DFT results

When a (11-20) film of Sn2CuAuPd (thickness t ≈ 9 Å (ordered-cell indices), In substitution at the outermost Sn sites) is calculated with PBEsol, the density of states within about 0.2 eV of the Fermi level is 0.414 states/eV per atom. We ran HSE06 on a neutral F interstitial in RbInP [C2/m] (36-atom cell, from the pure elements) (remark: doubtful: it includes the strain energy of another functional's geometry) and found that its formation energy is -3.2 eV.